First-principles data

Task: estimate the HSE06 with spin–orbit coupling result for electron transport in delafossite AgLuO2.
Answer: S at carrier concentration 1e+18 cm⁻³ and T = 900 K -573 uV/K, S at carrier concentration 1e+19 cm⁻³ and T = 900 K -376 uV/K, S at carrier concentration 1e+20 cm⁻³ and T = 900 K -189 uV/K and S at carrier concentration 1e+21 cm⁻³ and T = 900 K -66 uV/K

Q: What does r²SCAN with spin–orbit coupling give for free holes in BGGSe (space group P1)?
A: The S at carrier concentration 1e+18 cm⁻³ and T = 900 K is 760 uV/K, the S at carrier concentration 1e+19 cm⁻³ and T = 900 K is 562 uV/K, the S at carrier concentration 1e+20 cm⁻³ and T = 900 K is 365 uV/K and the S at carrier concentration 1e+21 cm⁻³ and T = 900 K is 176 uV/K.